1. Fe2GaAl (Fm-3m): HSE (remark: doubtful: the cells may be in different spin or electronic states, so their differences needn't come from the stated change) D(E) averaged from about 0.4 eV below to about 0.4 eV above E_F 0.667 states/eV per atom, spin polarization P close to the Fermi level -77.78 %, largest on-site spin moment 2.675 μ_B
2. TaZn2Al5 (C2/m): HSE12+SOC D(E) averaged from about 0.4 eV below to about 0.4 eV above E_F 0.286 states/eV per atom